First-principles data

C18H14F4I2N2S2 [P-1, triclinic] by r2SCAN+rVV10 -> ratio of bulk modulus to shear modulus 1.97, longitudinal speed of sound 2.78 km s⁻¹, shear sound velocity 1.53 km s⁻¹, Debye sound velocity v_D 1.71 km s⁻¹, Debye temperature θ_D 220 K, κ_L,min 0.61 W/m-K
CrCo3As4 [Pm] by DFT-r2SCAN (remark: metallic, and in good metals electrons carry most of the heat) -> ratio of bulk modulus to shear modulus 1.61, longitudinal speed of sound 5.22 km s⁻¹, shear sound velocity 3.04 km s⁻¹, Debye sound velocity v_D 3.38 km s⁻¹, Debye temperature θ_D 416 K, κ_L,min 1.1 W/m-K